Computed values

o-Hf₀.₅Zr₀.₅O₂(100) on a-SiO₂, added Al atom (bonded to 5 O at 1.81 to 1.87 Å; 1.9 Å into the orthorhombic Hf0.5Zr0.5O2 from the interface) at an O vacancy with 2 Al in place of Zr and Hf beside it (charge 0; 1.2 Å into the orthorhombic Hf0.5Zr0.5O2 from the interface) in a stack / r2SCAN ΔSCF on HSE06 geometries (remark: atoms' shifts narrowly missed their lab check; one small model of the interface; the alloy is an ordered stand-in) / core-level Al 2p binding energy (from the valence band maximum of orthorhombic Hf0.5Zr0.5O2, calibrated to one measured line) 72.52 eV
HfO₂ (amorphous) contacted on both sides by Ti₃AlC(001), Al atom (bonded to 1 O at 1.85 Å and 6 Ti at 2.73 to 2.85 Å; bonded to the added O; 0.3 Å into the electrode from the electrode's outer plane) at interstitial O (1.2 Å outside the electrode's outer plane) in a stack / r2SCAN ΔSCF (remark: atoms' shifts narrowly missed their lab check; one small model of the interface; includes a wider rearrangement of the stack; the stack's own moments are left out) / Fermi-level-referenced Al 2p binding energy (calibrated with one measured line) 72.24 eV